| formula | case | functional | closest Sn-Al separation at the solute atom [angstrom] | closest Sn-Cu separation at the solute atom [angstrom] | QTAIM charge of the Sn solute [e] | Voronoi atomic volume of segregated Sn [Å3] |
|---|---|---|---|---|---|---|
| Sn substituting for Al at the Σ5 (310)[001] symmetric tilt grain boundary in θ-CuAl2 | most stable site, one solute atom per 0.91 nm² | r²SCAN | 2.78 | 2.89 | -0.42 | 18.6 |